Calculated properties

We ran r²SCAN on Au2Cd3 (space group P-3m1) and found that its ΔE_f is -0.2 eV per atom.
We ran vdW-DF-cx on Na2BaBi3TcO13 (space group R3) and found that its ΔE_f is -1.4 eV per atom.
When Tm6Ta5C11 (space group R-3m) is calculated with r²SCAN, the ΔE_f is -0.7 eV per atom.
We ran HSE on Cu2SiSe3 (space group Cc) and found that its ΔE_f is -0.4 eV per atom.
When La2Pt2O7 (space group Fd-3m) is calculated with r²SCAN, the ΔE_f is -2.1 eV per atom.
We ran r²SCAN on m-zirconium oxide and found that its ΔE_f is -3.8 eV per atom. Measurements on it find a formation enthalpy of -1097.5 kJ/mol (baddeleyite, 298.15 K).
When KCdAs (space group Pnma) is calculated with r2SCAN+rVV10, the ΔE_f is -0.5 eV per atom.
When CsAgI2 (space group Cmcm) is calculated with r2SCAN+rVV10, the ΔE_f is -1.0 eV per atom.
We ran r2SCAN+rVV10 on BaGaAsO (space group Cmcm) and found that its ΔE_f is -1.7 eV per atom.
When Mn9Fe11Ge12 (space group C2/m) is calculated with r²SCAN, the ΔE_f is -0.1 eV per atom.
When Nb2S3 (space group Pc) is calculated with r²SCAN, the ΔE_f is -1.3 eV per atom.
We ran r²SCAN on YFeB2 (space group Pnma) and found that its ΔE_f is -0.4 eV per atom.
We ran r²SCAN on CuAu4Be (space group P4/mmm) and found that its ΔE_f is -0.1 eV per atom.
We ran r²SCAN on Ag2Hg2SiSe2S3 (space group C2) and found that its ΔE_f is -0.3 eV per atom.
We ran r²SCAN on A15 Mo3Si (space group Pm-3n) and found that its ΔE_f is -0.3 eV per atom. As measured, it has a formation enthalpy of -27.82 kcal/mol, or -0.3016 eV/atom (298 K).
When CaHg2Te (space group P4/mmm) is calculated with r2SCAN+rVV10, the ΔE_f is -0.7 eV per atom.